DFT results

compound & symmetry & case & theory & result \\
\hline
TiV2NbO8 & Cmm2 & -3% uniaxial strain along [001], other dimensions held & PET-OMat-S (machine-learned potential) & energy relative to the unstrained cell 11.37 meV/atom; uniaxial stress, positive in tension -11.39 GPa \\
CuI & - & 2D sheet, uniaxially strained in-plane by +1.5%, normal to a shortest lattice vector & PET-OMat-S (machine-learned potential) & energy relative to the unstrained cell 0.902 meV/atom; uniaxial stress, positive in tension 0.450 N/m \\
α-Si3N4 & P31c & -2.4% uniaxial strain along [0001] & GFN1-xTB (tight binding) & energy relative to the unstrained cell 5.660 meV/atom; uniaxial stress, positive in tension -6.667 GPa \\
YSc2N3 & C2/m & +1% biaxial strain in the (100) plane & PET-OMat-S+D3(BJ) (machine-learned potential) & energy relative to the unstrained cell 3.174 meV/atom; mean in-plane stress, positive in tension 4.083 GPa \\